Computed values

glassy Ga$_2$O$_3$, Ga atom (neighbours O at 1.84, 1.88 and 1.98 Å; H at 1.61 and 1.78 Å; nearest metal Ga at 3.06 Å; 1.58 Å from the defect) at an O vacancy holding two H (charge 0; as two H on metals; the missing O was bonded to 3 Ga; nearest metals Ga at 1.6 Å, Ga at 2.0 Å, Ga at 2.1 Å, Ga at 3.0 Å and Ga at 3.6 Å) by LAK ΔSCF on r2SCAN geometries (remark: not checked against measurements; a learned potential made the glass) → core-level Ga 2p binding-energy shift (relative to its element's mean in the defect-free film) -0.16 eV
a-InGaO (In:Ga = 1:2), Ga atom (with a share of the trapped electrons; neighbours O at 1.87, 1.95 and 1.97 Å; nearest metal Ga at 2.42 Å; 1.6 Å from the defect) at an O vacancy (charge 0; the missing O was bonded to 3 Ga; nearest metals Ga at 1.4 Å, Ga at 1.6 Å, Ga at 2.3 Å, In at 3.2 Å and In at 3.7 Å) by r2SCAN ΔSCF (remark: not checked against measurements; a learned potential made the glass; includes a lasting rearrangement of the glass) → core-level Ga 2p binding-energy shift (relative to its element's mean in the defect-free film) -0.20 eV
zinc blende gallium(III) phosphide, nearest-neighbor V$_{\mathrm{Ga}}$–Mg$_{\mathrm{Ga}}$ pair, charge -2, atom: Ga with 4 P at 2.35 to 2.66 Å, 3.6 Å from the defect by r2SCAN ΔSCF (remark: such values missed their lab check, which had only other elements; one k-point can split like atoms by about 0.3 eV) → core-level Ga 2p binding-energy shift (relative to the perfect crystal) -0.19 eV, initial-state part of the Ga 2p shift (relative to the perfect crystal) -0.11 eV, final-state (screening) part of the Ga 2p shift (relative to the perfect crystal) -0.08 eV
a-GaZnO (Ga:Zn = 5:1), Ga atom (with a share of the trapped electrons; neighbours O at 1.85, 1.89 and 1.92 Å; nearest metal Ga at 2.49 Å; 1.52 Å from the defect) at an O vacancy (charge 0; the missing O was bonded to 3 Ga; nearest metals Ga at 1.5 Å, Ga at 1.5 Å, Ga at 2.0 Å, Ga at 3.2 Å and Zn at 3.3 Å) by LAK ΔSCF on r2SCAN geometries (remark: not checked against measurements; a learned potential made the glass) → core-level Ga 2p binding-energy shift (relative to its element's mean in the defect-free film) -0.78 eV
a-InGaO (In:Ga = 1:5), Ga atom (with a share of the trapped electrons; neighbours O at 1.95, 1.97 and 2.00 Å; H at 1.77 Å; nearest metal Ga at 2.52 Å; 1.34 Å from the defect) at an O vacancy holding one H (charge -1; as H on metal; the missing O was bonded to 1 In and 2 Ga; nearest metals Ga at 1.3 Å, Ga at 2.0 Å, In at 2.2 Å, Ga at 3.5 Å and Ga at 3.6 Å) by HSE06 ΔSCF on r2SCAN geometries (remark: not checked against measurements; a learned potential made the glass; metals trap two of the electrons, and in HSE06 such forms are almost never as stable as charge +1; without the cell's charged background, about 0.2 eV higher per unit of positive charge) → core-level Ga 2p binding-energy shift (relative to its element's mean in the defect-free film) -0.78 eV
amorphous Al$_2$O$_3$/amorphous InGaZnO$_4$ heterostructure, Ga atom (bonded to 5 O at 1.85 to 2.03 Å; 3.6 Å from the defect's centre; 2.3 Å into the amorphous InGaZnO4 from the interface) at Sn on Ga's site with added H (charge +2; 1.1 Å into the amorphous InGaZnO4 from the interface) in a stack by HSE06 ΔSCF (remark: atoms' shifts narrowly missed their lab check; one small model of the interface; includes a wider rearrangement of the stack) → core-level Ga 2p binding-energy shift (relative to the same atom without the defect) 0.60 eV
a-GaZnO (Ga:Zn = 2:1), Ga atom (neighbours O at 1.82, 1.83 and 1.94 Å; H at 1.60 Å; nearest metal Zn at 2.79 Å; 1.6 Å from the defect) at an O vacancy holding two H (charge 0; as two H on metals; the missing O was bonded to 2 Ga and 2 Zn; nearest metals Ga at 2.2 Å, Ga at 2.4 Å, Zn at 2.5 Å, Zn at 2.6 Å and Ga at 3.6 Å) by HSE06 ΔSCF on r2SCAN geometries (remark: not checked against measurements; a learned potential made the glass) → core-level Ga 2p binding-energy shift (relative to its element's mean in the defect-free film) -0.03 eV
SiO2 on GaN(1-100), Ga atom (bonded to 1 O at 1.84 Å, 2 N at 2.00 to 2.03 Å and 1 Ga at 2.61 Å; 1.8 Å from the defect's centre; 0.8 Å into the GaN from the interface) at an N vacancy (charge -1; 0.6 Å into the GaN from the interface) in a stack by HSE06 ΔSCF (remark: atoms' shifts narrowly missed their lab check; one small model of the interface) → core-level Ga 2p binding-energy shift (relative to the mean line inside the GaN without the defect) -0.97 eV
amorphous InGaZnO_x (In/Ga/Zn molar ratio 2/3/1), Ga atom (neighbours O at 1.81, 1.84, 1.87 and 1.89 Å; nearest metal Ga at 2.92 Å; 2.33 Å from the defect) at an O vacancy (charge +2; the missing O was bonded to 1 In, 2 Ga and 1 Zn; nearest metals Zn at 2.2 Å, Ga at 2.3 Å, Ga at 2.3 Å, In at 2.5 Å and Ga at 3.3 Å) by LAK ΔSCF on r2SCAN geometries (remark: not checked against measurements; a learned potential made the glass; includes a lasting rearrangement of the glass; without the cell's charged background, about 0.2 eV higher per unit of positive charge) → core-level Ga 2p binding-energy shift (relative to its element's mean in the defect-free film) 0.82 eV
underdense amorphous InGaZnO$_4$ of density 5.53 g/cm³, metal with a share of the trapped electrons at an O vacancy holding one H (charge -1; with two electrons trapped on metals) by HSE06 ΔSCF on r2SCAN geometries (remark: not checked against measurements; a learned potential made the glass; without the cell's charged background, about 0.2 eV higher per unit of positive charge; some sites may ionize in a larger cell; some sites include a lasting rearrangement of the glass; most sites are probably less stable than at charge +1) → core-level Ga 2p binding-energy shift (relative to its element's mean in the defect-free film, mean over 5 sites where that is Ga) -0.89 eV, core-level Ga 2p binding-energy shift (relative to its element's mean in the defect-free film, lowest of 5 sites where that is Ga) -1.29 eV, core-level Ga 2p binding-energy shift (relative to its element's mean in the defect-free film, highest of 5 sites where that is Ga) -0.46 eV
a-GaZnO (Ga:Zn = 1:2), Ga atom (with a share of the trapped electrons; neighbours O at 1.84, 1.91 and 1.94 Å; nearest metal Ga at 2.47 Å; 2.56 Å from the defect) at interstitial H (charge -1; as a hydroxyl; nearest metals Zn at 2.4 Å, Zn at 2.5 Å, Ga at 2.6 Å, Zn at 2.7 Å and Ga at 3.2 Å) by LAK ΔSCF on r2SCAN geometries (remark: not checked against measurements; a learned potential made the glass; the structure isn't a minimum in HSE06; metals trap two of the electrons, and in HSE06 such forms are almost never as stable as charge +1; includes a lasting rearrangement of the glass; without the cell's charged background, about 0.2 eV higher per unit of positive charge) → core-level Ga 2p binding-energy shift (relative to its element's mean in the defect-free film) -0.01 eV